Computed values

[HSE06 on r²SCAN geometries] In-Ga-O in the amorphous phase (In:Ga at. ratio 1:1), O atom (bonded to 1 In and 2 Ga; 3.50 Å from the defect) at interstitial H (charge +1; as a hydroxyl; nearest metals Ga at 2.4 Å, Ga at 2.7 Å, In at 2.8 Å, In at 2.8 Å and In at 2.8 Å) (remark: such values missed their lab check; a learned potential made the glass): ¹⁷O quadrupolar coupling constant C_Q = 5.43 MHz
[r²SCAN] Ga-Zn-O in the amorphous phase (Ga:Zn at. ratio 5:1), O atom (bonded to 2 Ga and 1 Zn at 1.80 to 2.06 Å), defect-free, melt-quenched sample 4 (remark: such values missed their lab check; a learned potential made the glass): ¹⁷O quadrupolar coupling constant C_Q = 4.69 MHz, electric field gradient asymmetry parameter = 0.67
[HSE06 on r²SCAN geometries] amorphous oxide with a metal composition of In:Ga:Zn = 2:3:1, O atom (bonded to 2 In and 1 Ga; 2.56 Å from the defect) at interstitial H (charge +1; as a hydroxyl; nearest metals In at 2.5 Å, In at 2.6 Å, In at 2.8 Å, In at 2.9 Å and Ga at 3.1 Å) (remark: such values missed their lab check; a learned potential made the glass): ¹⁷O quadrupolar coupling constant C_Q = 6.51 MHz
[r²SCAN] amorphous In-Ga oxide (In:Ga = 1:2), O atom (bonded to 2 In and 1 Ga at 1.83 to 2.16 Å), defect-free, quenched sample 6 (remark: such values missed their lab check; a learned potential made the glass): ¹⁷O quadrupolar coupling constant C_Q = 4.08 MHz, electric field gradient asymmetry parameter = 0.37
[HSE06 on r²SCAN geometries] amorphous In-Ga oxide (In:Ga = 2:1), O atom (bonded to 3 In and 1 Ga; 3.13 Å from the defect) at an O vacancy holding one H (charge +1; as H on metal; the missing O was bonded to 2 In and 1 Ga; nearest metals Ga at 1.9 Å, In at 2.3 Å, In at 2.6 Å, In at 3.2 Å and In at 3.4 Å) (remark: such values missed their lab check; a learned potential made the glass): ¹⁷O quadrupolar coupling constant C_Q = 2.89 MHz
[HSE06 on r²SCAN geometries] Ga-Zn-O in the amorphous phase (Ga:Zn at. ratio 2:1), O atom (bonded to 3 Ga; 3.50 Å from the defect) at an O vacancy (charge 0; the missing O was bonded to 2 Ga and 2 Zn; nearest metals Zn at 2.1 Å, Ga at 2.2 Å, Ga at 2.2 Å, Zn at 2.3 Å and Ga at 3.5 Å) (remark: such values missed their lab check; a learned potential made the glass): ¹⁷O quadrupolar coupling constant C_Q = 6.60 MHz
[HSE06 on r²SCAN geometries] amorphous oxide with a metal composition of In:Ga:Zn = 3:2:1, O atom (bonded to 3 In and 1 Ga at 1.97 to 2.22 Å), defect-free, melt-quenched sample 4 (remark: such values missed their lab check; a learned potential made the glass): ¹⁷O quadrupolar coupling constant C_Q = 2.45 MHz